First-principles data

crystal	space group	case	functional	result
Se4VY	P3m1	keeping the BiVSe4 lattice	PBE+D3(BJ)	average nearest-neighbour interatomic distance 2.670 Å; mean bond length between the Y site and its 6 nearest neighbours 2.789 Å
AlSe4V	-	2D sheet, biaxial in-plane strain ε = +1.5%	PBEsol	average nearest-neighbour interatomic distance 2.484 Å; height difference Δz between the highest and lowest atoms 3.018 Å; shortest center-to-vertex distance in the V coordination polyhedron 2.479 Å; maximum distance from V to its first-shell neighbors 2.480 Å
S2SnZn	R-3m	keeping the ZnGeS2 lattice	PBEsol	average nearest-neighbour interatomic distance 2.539 Å; mean bond length between the Sn site and its 6 nearest neighbours 2.725 Å
rhombohedral BiFeO3	R3c	+1.5% biaxial strain in the (0001) plane, other dimensions held	PBE	average nearest-neighbour interatomic distance 2.029 Å; shortest center-to-vertex distance in the O coordination polyhedron 1.963 Å; maximum distance from O to its first-shell neighbors 2.544 Å
AsErLaP	R3m	+1.5% strain along [0001], no Poisson relaxation	PBE	average nearest-neighbour interatomic distance 2.940 Å; shortest center-to-vertex distance in the P coordination polyhedron 2.904 Å; maximum distance from P to its first-shell neighbors 3.000 Å
ordered Sn0.1Si0.4Ge0.5	I-4m2	+1% strain along [110], no Poisson relaxation	PBEsol	average nearest-neighbour interatomic distance 2.437 Å; shortest center-to-vertex distance in the Sn coordination polyhedron 2.589 Å; maximum distance from Sn to its first-shell neighbors 2.589 Å
Al5AuCo2MnPt	Pm	keeping the Al5Co2MnPtNi lattice	PBEsol	average nearest-neighbour interatomic distance 2.444 Å; mean bond length between the Au site and its 14 nearest neighbours 2.733 Å
ScIn3N4	Cm	+2.4% biaxial strain in the (001) plane, other dimensions held	PBEsol	average nearest-neighbour interatomic distance 2.157 Å; shortest center-to-vertex distance in the Sc coordination polyhedron 2.128 Å; maximum distance from Sc to its first-shell neighbors 2.136 Å
NiO6V2	-	2D sheet, biaxial in-plane strain ε = +1.5%	PBEsol	average nearest-neighbour interatomic distance 1.718 Å; height difference Δz between the highest and lowest atoms 6.013 Å; shortest center-to-vertex distance in the O coordination polyhedron 1.639 Å; maximum distance from O to its first-shell neighbors 1.790 Å
NiTe2	P-3m1	on the lattice of PtTe2	rev-vdW-DF2	average nearest-neighbour interatomic distance 2.667 Å; mean bond length between the Ni site and its 6 nearest neighbours 2.667 Å
MgTiCl3	Cmcm	on the lattice of MgZrCl3	PBE	average nearest-neighbour interatomic distance 2.467 Å; mean bond length between the Ti site and its 7 nearest neighbours 2.760 Å
ordered InSe0.5S0.5	-	2D sheet, biaxial in-plane strain ε = +2.4%	r2SCAN	average nearest-neighbour interatomic distance 2.614 Å; height difference Δz between the highest and lowest atoms 5.129 Å; shortest center-to-vertex distance in the S coordination polyhedron 2.573 Å; maximum distance from S to its first-shell neighbors 2.573 Å